Simulation summary

## InGaZnO4 (amorphous), Zn atom (neighbours O at 1.92, 2.08 and 2.13 Å; H at 1.63 Å; nearest metal Ga at 3.14 Å; 1.63 Å from the defect) at interstitial H (charge -1; as H on metal; nearest metals Zn at 1.6 Å, Ga at 1.9 Å, Zn at 2.7 Å, Zn at 3.0 Å and Zn at 3.6 Å)
HSE06 on r²SCAN geometries results
remark: such values missed their lab check; a learned potential made the glass; usually not the lowest form at this charge
⁶⁷Zn NQCC (C_Q): -29.3 MHz
electric field gradient asymmetry parameter: 0.37